Formula  System  Method  Remark  Activation barrier relative to the adsorbed reactants [eV]  TS energy relative to isolated reactants [eV]  Overall activation energy (maximum energy rise from any state to any later state, desorption included) [eV]
(101)-oriented SiO₂ in the alpha-cristobalite phase with 4.9 surface F atoms per nm²  etch step (*O)SiF3 + HF(g) + H2O(g) → *OH + H2O(g) + SiF4(g) (HF breaking the last Si-O back bond, with H2O as the proton's relay; once the site has reacted with 2 HF), 1.63 nm² surface cell  rev-vdW-DF2//r2SCAN+rVV10  r2SCAN+rVV10 missed its lab check on barriers; a higher saddle may lie on the way; the saddle covers only a later part of the step  0.73  -0.34  0.90